(100) monoclinic Pd8AgTe2 surface (space group No. 12), t_film = 13.8 Å
functional: LDA
density of states within about 0.2 eV of the Fermi level: 0.555 states/eV per atom

(010) monoclinic RuPtO4 surface (space group No. 14), t_film = 9.0 Å
functional: r2SCAN+SOC
density of states within about 0.2 eV of the Fermi level: 0.622 states/eV per atom

Ni2AuIn4 (space group R-3m), (10-11) surface, 10.7 Å film
functional: LDA
density of states within about 0.2 eV of the Fermi level: 0.459 states/eV per atom

tetragonal Co2ZnSi (space group No. 123)
functional: HSE06
density of states within about 0.2 eV of the Fermi level: 0.389 states/eV per atom
mean Fermi velocity: 3.400 10⁵ m/s

hexagonal TiCu2 (space group No. 191)
functional: mTASK
density of states within about 0.2 eV of the Fermi level: 0.568 states/eV per atom
mean Fermi velocity: 4.802 10⁵ m/s

V4ZnC2S (space group P-6m2), (11-20) surface, 6.0 Å film
functional: N12
density of states within about 0.2 eV of the Fermi level: 0.888 states/eV per atom

tetragonal SrCuGaN (space group No. 129)
functional: r2SCAN
remark: doubtful
density of states within about 0.2 eV of the Fermi level: 0.260 states/eV per atom

(001) cubic UB12 surface (space group No. 225), t_film = 7.4 Å
functional: r2SCAN+rVV10
density of states within about 0.2 eV of the Fermi level: 0.536 states/eV per atom

VCoNi2Si5 (space group Imm2), (010) surface, 5.7 Å film
functional: PBEsol
density of states within about 0.2 eV of the Fermi level: 0.610 states/eV per atom

(110) tetragonal TaSe4 surface (space group No. 124), t_film = 8.3 Å
functional: HSE06
remark: doubtful
density of states within about 0.2 eV of the Fermi level: 0.258 states/eV per atom

(10-10) hexagonal V2W surface (space group No. 194), t_film = 8.5 Å
functional: r2SCAN
density of states within about 0.2 eV of the Fermi level: 0.914 states/eV per atom

MgScNi, (001) film, about 8 Å thick (on the ordered crystal's own axes)
functional: LDA
density of states within about 0.2 eV of the Fermi level: 0.925 states/eV per atom

tetragonal ZrIn2Ga (space group No. 139)
functional: WC
density of states within about 0.2 eV of the Fermi level: 0.303 states/eV per atom
mean Fermi velocity: 7.219 10⁵ m/s

Ni2CuSb (space group Fm-3m), (110) surface, 6.3 Å film
functional: MS-B86bl
density of states within about 0.2 eV of the Fermi level: 0.598 states/eV per atom

rhombohedral Zr6RuIn (space group No. 148)
functional: GAM
density of states within about 0.2 eV of the Fermi level: 1.086 states/eV per atom

NiCuAl2 (space group Fm-3m), (110) surface, 6.2 Å film
functional: r2SCAN
remark: doubtful
density of states within about 0.2 eV of the Fermi level: 0.416 states/eV per atom